hexagonal Nb₂Mn₃Rh (#194), Vac(Mn)×, 36-atom cell, from the pure elements
functional: hybrid DFT (HSE06)
remark: doubtful: it includes the strain energy of another functional's geometry
defect formation enthalpy ΔHf: 0.64 eV